Calculated properties

## C$_8$H$_{11}$ClCoN$_3$O$_5$P in C2/m
r2SCAN+rVV10 results
cobalt 3d occupation number per atom: 7.2
DOS-weighted average of E − E$_{VBM}$ over occupied Co 3d states: -1.94 eV
carbon 2p occupation number per atom: 2.6
DOS-weighted average of E − E$_{VBM}$ over occupied C 2p states: -5.88 eV
phosphorus 3p occupation number per atom: 1.3
DOS-weighted average of E − E$_{VBM}$ over occupied P 3p states: -6.68 eV